Calculated properties

Within a collision-limit estimate on CCSD(T)//PBE0-D3(BJ) with Lindemann falloff, the gas-phase reaction Al(CH3CH(CH2)CH3)2(MeCp) → Al(CH3CH(CH2)CH3)(CH3CHCH2)(MeCp) + CH3 (remark: not checked against measurements) is found to have a decadic logarithm of the maximum rate coefficient in s⁻¹ at 300 °C in 100 Pa of N2 of -11.4.

the gas-phase reaction NbF3 → NbF2 + F was studied in a collision-limit estimate on ωB97M-V//PBE0-D3(BJ) with Lindemann falloff (remark: not checked against measurements; a ground state's spin is unsure), where its decadic logarithm of the maximum rate coefficient in s⁻¹ at 300 °C in 100 Pa of N2 equals -36.3.

the gas-phase reaction Ru(EtCp)(dmpd) → Ru(cyclo[C(CH2)CHCHCHCH])(dmpd) + CH3 (dmpd: 2,4-dimethylpentadienyl) was studied in a collision-limit estimate on r²SCAN-D4//PBE0-D3(BJ) with Lindemann falloff (remark: not checked against measurements), where its decadic logarithm of the maximum rate coefficient in s⁻¹ at 300 °C in 100 Pa of N2 equals -7.6.

Within a collision-limit estimate on ωB97M(2)//PBE0-D3(BJ) with Lindemann falloff, the gas-phase reaction MoOF4 → MoOF3 + F (remark: not checked against measurements) is found to have a decadic logarithm of the maximum rate coefficient in s⁻¹ at 300 °C in 100 Pa of N2 of -20.7.

the gas-phase reaction Ir(acac)(cod) → Ir(CH3)(cod) + CH3C(O)CHCO (acac: acetylacetonate, cod: 1,5-cyclooctadiene) was studied in transition-state theory on PBE0-D3(BJ) with Lindemann falloff (remark: the same calculation in ωB97M-V missed its lab check on main-group rates; the saddle lies below the separated products; a bond opens before this saddle, over an unknown barrier), where its decadic logarithm of the maximum rate coefficient in s⁻¹ at 300 °C in 100 Pa of N2 equals -7.1.

Within a collision-limit estimate on PBE0-D3(BJ) with Lindemann falloff, the gas-phase reaction Sc(acac)3 → Sc(CH3C(O)CHCO)(acac)2 + CH3 (acac: acetylacetonate) (remark: not checked against measurements) is found to have a decadic logarithm of the maximum rate coefficient in s⁻¹ at 300 °C in 100 Pa of N2 of -14.8.

Within a collision-limit estimate on ωB97M-V//PBE0-D3(BJ) with Lindemann falloff, the gas-phase reaction WH2Cp2 → WH2Cp + Cp (remark: not checked against measurements; unsure, as CCSD(T) disagrees; a ground state's spin is unsure; the products need a change of spin) is found to have a decadic logarithm of the maximum rate coefficient in s⁻¹ at 300 °C in 100 Pa of N2 of -24.7.

the gas-phase reaction MoOCl4 → MoCl4 + O was studied in a collision-limit estimate on ωB97M-V//PBE0-D3(BJ) with Lindemann falloff (remark: not checked against measurements; unsure, as CCSD(T) disagrees), where its decadic logarithm of the maximum rate coefficient in s⁻¹ at 300 °C in 100 Pa of N2 equals -20.9.

Within a collision-limit estimate on PBE0-D3(BJ) with Lindemann falloff, the gas-phase reaction AlH(CH3)2 → AlH(CH3) + CH3 (remark: not checked against measurements) is found to have a decadic logarithm of the maximum rate coefficient in s⁻¹ at 300 °C in 100 Pa of N2 of -12.3.

the gas-phase reaction Al(C2H5)I2 → Al(C2H5)I + I was studied in a collision-limit estimate on ωB97M-V//PBE0-D3(BJ) with Lindemann falloff (remark: not checked against measurements), where its decadic logarithm of the maximum rate coefficient in s⁻¹ at 300 °C in 100 Pa of N2 equals -13.4.

the gas-phase reaction AlH2(EtCp) → AlH + cyclo[C(CH2CH3)CHCH2CHCH] was studied in transition-state theory on ωB97M-V//PBE0-D3(BJ) with Lindemann falloff (remark: this method missed its lab check on main-group rates; a bond opens before this saddle, over an unknown barrier), where its decadic logarithm of the maximum rate coefficient in s⁻¹ at 300 °C in 100 Pa of N2 equals -6.3.

Within a collision-limit estimate on ωB97M(2)//PBE0-D3(BJ) with Lindemann falloff, the gas-phase reaction TiCl4 → TiCl3 + Cl (remark: not checked against measurements) is found to have a decadic logarithm of the maximum rate coefficient in s⁻¹ at 300 °C in 100 Pa of N2 of -17.9.

Within a collision-limit estimate on PBE0-D3(BJ) with Lindemann falloff, the gas-phase reaction Sc(Me-amd)Cp2 → Sc(Me-amd)Cp + Cp (Me-amd: N,N'-dimethylacetamidinate) (remark: not checked against measurements) is found to have a decadic logarithm of the maximum rate coefficient in s⁻¹ at 300 °C in 100 Pa of N2 of -15.1.

the gas-phase reaction CH2CCHC(CH2)OH → CH2CCHC(CH2)O + H was studied in a collision-limit estimate on ωB97M-V//PBE0-D3(BJ) with Lindemann falloff (remark: not checked against measurements), where its decadic logarithm of the maximum rate coefficient in s⁻¹ at 300 °C in 100 Pa of N2 equals -15.0.

Within a collision-limit estimate on PBE0-D3(BJ) with Lindemann falloff, the gas-phase reaction RuCl2(CO)3 → RuCl(CO)3 + Cl (remark: not checked against measurements) is found to have a decadic logarithm of the maximum rate coefficient in s⁻¹ at 300 °C in 100 Pa of N2 of -9.5.

Within transition-state theory on CCSD(T)//PBE0-D3(BJ) with Lindemann falloff, the gas-phase reaction Ta((CH3)3CN)(N(CH3)2)3 → Ta((CH3)3CN)(CH3NCH2)(N(CH3)2) + HN(CH3)2 (remark: the same calculation in ωB97M-V missed its lab check on main-group rates; the saddle lies below the separated products) is found to have a decadic logarithm of the maximum rate coefficient in s⁻¹ at 300 °C in 100 Pa of N2 of -4.4.

the gas-phase reaction Ru(tmm)(CO)3 → Ru(CO)3 + tmm (tmm: trimethylenemethane) was studied in a collision-limit estimate on ωB97M(2)//PBE0-D3(BJ) with Lindemann falloff (remark: not checked against measurements; far from the other functionals; a species has a lower, rearranged form; the products need a change of spin), where its decadic logarithm of the maximum rate coefficient in s⁻¹ at 300 °C in 100 Pa of N2 equals -22.5.

Within a collision-limit estimate on PBE0-D3(BJ) with Lindemann falloff, the gas-phase reaction cyclo[C(CHCH2)CHCHCHCHCH] → cyclo[C(CCH2)CHCHCHCHCH] + H (remark: not checked against measurements) is found to have a decadic logarithm of the maximum rate coefficient in s⁻¹ at 300 °C in 100 Pa of N2 of -20.5.

Within a collision-limit estimate on CCSD(T)//PBE0-D3(BJ) with Lindemann falloff, the gas-phase reaction CH2CHCHCH2 → CH2CHCHCH + H (remark: not checked against measurements) is found to have a decadic logarithm of the maximum rate coefficient in s⁻¹ at 300 °C in 100 Pa of N2 of -25.3.

the gas-phase reaction ZrCpCl3 → ZrCpCl2 + Cl was studied in a collision-limit estimate on ωB97M-V//PBE0-D3(BJ) with Lindemann falloff (remark: not checked against measurements), where its decadic logarithm of the maximum rate coefficient in s⁻¹ at 300 °C in 100 Pa of N2 equals -25.2.

Within transition-state theory on ωB97M(2)//PBE0-D3(BJ) with Lindemann falloff, the gas-phase reaction Cu(acac)2 → Cu(acac)(CH3) + CH3C(O)CHCO (acac: acetylacetonate) (remark: the same calculation in ωB97M-V missed its lab check on main-group rates; the saddle lies below the separated products; a bond opens before this saddle, over an unknown barrier) is found to have a decadic logarithm of the maximum rate coefficient in s⁻¹ at 300 °C in 100 Pa of N2 of -5.5.

Within a collision-limit estimate on ωB97M(2)//PBE0-D3(BJ) with Lindemann falloff, the gas-phase reaction W((CH3)3CN)2(N(CH3)2)2 → W(CH3C(CH3)N)((CH3)3CN)(N(CH3)2)2 + CH3 (remark: not checked against measurements) is found to have a decadic logarithm of the maximum rate coefficient in s⁻¹ at 300 °C in 100 Pa of N2 of -8.5.

Within a collision-limit estimate on ωB97M-V//PBE0-D3(BJ) with Lindemann falloff, the gas-phase reaction cyclo[C(CH2CH3)(SiH3)CHCHCHCH] → cyclo[C(SiH3)CHCHCHCH] + C2H5 (remark: not checked against measurements) is found to have a decadic logarithm of the maximum rate coefficient in s⁻¹ at 300 °C in 100 Pa of N2 of -6.0.

the gas-phase reaction Al(CH3CH(CH2)CH3)2(hfac) → Al(CH3CH(CH2)CH3)(hfac) + CH3CH(CH2)CH3 (hfac: hexafluoroacetylacetonate) was studied in a collision-limit estimate on ωB97M(2)//PBE0-D3(BJ) with Lindemann falloff (remark: not checked against measurements), where its decadic logarithm of the maximum rate coefficient in s⁻¹ at 300 °C in 100 Pa of N2 equals -1.4.

Within a collision-limit estimate on ωB97M(2)//PBE0-D3(BJ) with Lindemann falloff, the gas-phase reaction Al(CH3CH(CH3)O)(N(CH3)2)2 → Al(N(CH3)2)2(CH3CHO) + CH3 (remark: not checked against measurements) is found to have a decadic logarithm of the maximum rate coefficient in s⁻¹ at 300 °C in 100 Pa of N2 of -13.5.

Within a collision-limit estimate on r²SCAN-D4//PBE0-D3(BJ) with Lindemann falloff, the gas-phase reaction CHCCHCCF2 → CHCCCCF2 + H (remark: not checked against measurements) is found to have a decadic logarithm of the maximum rate coefficient in s⁻¹ at 300 °C in 100 Pa of N2 of -10.9.

the gas-phase reaction SiCl3OCH3 → SiCl3O + CH3 was studied in a collision-limit estimate on ωB97M(2)//PBE0-D3(BJ) with Lindemann falloff (remark: not checked against measurements), where its decadic logarithm of the maximum rate coefficient in s⁻¹ at 300 °C in 100 Pa of N2 equals -19.4.

the gas-phase reaction Si3H8 → Si2H6 + SiH2 was studied in transition-state theory on PBE0-D3(BJ)//ωB97M-V with Lindemann falloff (remark: the same calculation in ωB97M-V missed its lab check on main-group rates; the saddle lies below the separated products), where its decadic logarithm of the maximum rate coefficient in s⁻¹ at 300 °C in 100 Pa of N2 equals -5.7.

Within a collision-limit estimate on PBE0-D3(BJ) with Lindemann falloff, the gas-phase reaction Ti(CH3CH(CH3)O)4 → Ti(CH3CH(CH3)O)3(CH3CHO) + CH3 (remark: not checked against measurements) is found to have a decadic logarithm of the maximum rate coefficient in s⁻¹ at 300 °C in 100 Pa of N2 of -10.2.

the gas-phase reaction AlHF2 → AlHF + F was studied in a collision-limit estimate on ωB97M(2)//PBE0-D3(BJ) with Lindemann falloff (remark: not checked against measurements), where its decadic logarithm of the maximum rate coefficient in s⁻¹ at 300 °C in 100 Pa of N2 equals -45.7.

the gas-phase reaction CH3CH(CH3)NCHCHNC(CH2)CH3 → CH3CHNCHCHNC(CH2)CH3 + CH3 was studied in a collision-limit estimate on r²SCAN-D4//PBE0-D3(BJ) with Lindemann falloff (remark: not checked against measurements), where its decadic logarithm of the maximum rate coefficient in s⁻¹ at 300 °C in 100 Pa of N2 equals -3.3.

Within a collision-limit estimate on ωB97M(2)//PBE0-D3(BJ) with Lindemann falloff, the gas-phase reaction AlH2(CH3CH(CH3)O) → AlH2(CH3CHO) + CH3 (remark: not checked against measurements) is found to have a decadic logarithm of the maximum rate coefficient in s⁻¹ at 300 °C in 100 Pa of N2 of -13.7.